DFT results

We ran PET-OMat-S (machine-learned potential) on Zr4MnCu (No. 123) and found that its second-order elastic constant C44 is 17.33 GPa, its νH is 0.384, its aggregate compressional wave velocity VP is 4.458 km s⁻¹, its transverse wave speed cT in a polycrystalline solid is 1.933 km s⁻¹ and its θD from the mean sound velocity is 244.2 K.
When Mg2SnSe4 (I-42m) is calculated with SG4, the computed direct gap Eg,dir is 1.604 eV.
We ran r2SCAN on La2MnCo3P4 (No. 115) (keeping the La2MnIr3P4 lattice) and found that its net magnetization is 0.5 μ_B/atom.
When TiRhPtCu (Pmmm) is calculated with HISS, the computed band gap is 0.0 eV.
We ran r2SCAN+rVV10 on W3Se2Te4 (No. 187) ((0001) in-plane biaxial strain of +1%) and found that its lattice constant a is 3.492 Å, its lattice constant c is 21.48 Å, its mass per unit volume is 8.929 g/cm^3, its mean distance to the closest neighbouring atom is 2.671 Å, its shortest Se–neighbor distance in the first coordination shell is 2.578 Å and its distance from selenium to the furthest atom in its first coordination sphere is 2.578 Å.
We ran r2SCAN on VPtGe (P21/m) and found that its average volume per atom is 14 A^3/atom.
When SrY2Se4 (P2/m) is calculated with PET-OMAD-S (machine-learned potential), the shear modulus (VRH average) is 25.85 GPa, the E_Hill is 64.20 GPa, the νH is 0.242, the aggregate compressional wave velocity VP is 4.012 km s⁻¹, the transverse wave speed cT in a polycrystalline solid is 2.341 km s⁻¹ and the θD from the mean sound velocity is 250.9 K.
We ran r2SCAN on Bi2Si3O9 (P63/m) (at 6 GPa) and found that its harmonic average of the effective mass of holes over crystal directions is 1.389 mₑ.